Rh3Pt intermetallic [P63/mmc] was studied in r2SCAN meta-GGA, where its density of states within about 0.2 eV of the Fermi level equals 1.843 states/eV per atom.
Within r²SCAN+rVV10, Ir_Si in yttrium disilicide (YSi2) [P6/mmm] (6.25% Ir doping) is found to have a density of states within about 0.4 eV of the Fermi level of 0.383 states/eV per atom.